DFT results

According to DFT-HSE06, a neutral missing N atom (VN) in AlHf2N MAX phase (cell size N_atoms = 32) has a density of states within about 0.4 eV of the Fermi energy of 0.369 states/eV per atom.